HSEsol gives InAl₂P₂As (P3m1, no. 156) a calculated minimum direct band gap of 2.465 eV.